* 180° domain wall on the (21-30) plane in wurtzite CdSe, IDB*, kink density 1 per 2.5 cells, wall displacement via kink migration, εxx = εyy = +3% with z along the polar axis: LDA on r2SCAN+rVV10 geometries (remark: not checked against measurements) wall energy 95.6 mJ/m², barrier for the whole wall to move one step 53.0 mJ/m²
* amorphous InGaZnO4 (cooled at 270 K/ps), O atom (bonded to 2 In, 1 Ga and 1 Zn; 3.41 Å from the defect) at an O vacancy holding one H (charge +1; as H on metal; the missing O was bonded to 2 In and 2 Zn; nearest metals Zn at 1.8 Å, Zn at 1.8 Å, In at 2.6 Å, In at 2.7 Å and Ga at 2.8 Å): r2SCAN (remark: not checked against measurements; a learned potential made the glass; without the cell's charged background, about 0.2 eV higher per unit of positive charge; with the core hole its sign may differ) initial-state O 1s binding-energy shift (relative to its element's mean in the defect-free film) 0.06 eV, initial-state O 1s binding-energy shift (relative to the same atom without the defect) 0.09 eV
* amorphous 2:2:1 indium-gallium-zinc oxide, In atom (bonded to 6 O; 2.76 Å from the defect) at interstitial H (charge +1; as a hydroxyl; nearest metals Zn at 2.4 Å, Zn at 2.6 Å, In at 2.7 Å, In at 2.7 Å and In at 2.8 Å): r2SCAN (remark: such values missed their lab check, which had only other elements; a learned potential made the glass; the sign means little, as η is near 1) quadrupole coupling C_Q of ¹¹⁵In 97 MHz, field-gradient asymmetry η 0.99
* niobium metal (Nb) (#229), monovacancy adjacent to Cu at a substitutional site, lowest-energy state along the hop path: RPBE (remark: the same calculation in PBEsol missed its lab check) lowest principal value of the elastic dipole (positive if it expands the crystal) -14.5 eV, middle principal value of the elastic dipole (positive if it expands the crystal) -14.5 eV, highest principal value of the elastic dipole (positive if it expands the crystal) -12.2 eV